Computed values

r²SCAN run on Al3Ca2GaIr2 in No. 8 (remark: metallic, and in good metals electrons carry most of the heat) finished: bulk over shear modulus = 1.53, longitudinal sound speed = 4.29 km/s, transverse sound speed = 2.53 km/s, mean sound speed = 2.81 km/s, Debye temperature = 308 K, minimum lattice thermal conductivity = 0.71 W/(m K)